First-principles data

monoclinic Y2Mn2Ga2B (space group C2/m) by r2SCAN+rVV10 => formation energy -0.31 eV per atom
monoclinic La4OsRhFe2Si8 (space group Cm) by r2SCAN => density of states within about 0.4 eV of the Fermi level 0.465 states/eV per atom, energy of mixing from La2OsFeSi4 and La2RhFeSi4 in the Amm2 structure -2.743 meV/atom
monoclinic ZrSc2Ir6Co3 (space group C2/m) by r2SCAN => formation energy -0.50 eV per atom
triclinic Hf2NbWC4 (space group P-1), Mo_{Nb}, 1 out of 4 by BEEF-vdW => density of states within about 0.4 eV of the Fermi level 0.301 states/eV per atom
trigonal In3Al3P4As2 (space group P3m1), N_{P} (site 4 of 4), 1 out of 12 by HSE06 => substitution energy 0.74 eV
triclinic SnSi5 (space group P1), V_{Si}^{0} (site 1 of 10), supercell size: 36 atoms, chemical potential limit: Sn-rich by PET-MAD-S 1.6 (machine-learned potential) => formation energy 2.51 eV
triclinic H8CdCuO4Cl4 (space group P-1), V_{H}^{0} (site 3 of 4), simulation box of 36 atoms by PBEsol => mean outward shift of the defect site's first shell of neighbours 0.054 Å, largest shift of a host atom 0.339 Å
orthorhombic LiMnZrS4 (space group Imma) by MACE-MPA-0 (machine-learned potential) => formation energy -1.15 eV per atom
Mn3IrRhSe8 (space group Cm) by r2SCAN (remark: not the ground state) => calculated band gap 0.00 eV
rhombohedral uranyl fluoride (space group R-3m), 2D sheet, 2-layer by CHGNet 0.3.0+D3(BJ) (machine-learned potential) => cleavage energy 0.13 J/m²
LaAlSi2 (space group P-3m1), (11-20) surface, 4.2 Å film by BEEF-vdW => density of states within about 0.2 eV of the Fermi level 0.529 states/eV per atom
triclinic Cs2Fe2TeI7 (space group P1), close dopant pair by r2SCAN (remark: not the ground state) => net spin moment of the cell 20 μB, largest spin moment on one atom 3.688 μB